Computed values

Task: estimate the PET-OMat-S (machine-learned potential) result for the (010) Ti2HgBr4 surface in No. 12 (3.4 Å film).
Answer: surface energy 0.19 J m⁻²

Q: What does DFT-r2SCAN give for the (001) CoGa2Al6 surface in No. 71 (12.4 Å film)?
A: The surface energy is 0.98 J m⁻².